First-principles data

ordered Hg₀.₄Zn₀.₆Se₀.₂Te₀.₈ (R3m) by Stillinger-Weber (force field) -> bulk modulus 50 GPa
RbCaVI₆ (P312) by PET-OMat-S (machine-learned potential) -> bulk modulus 9 GPa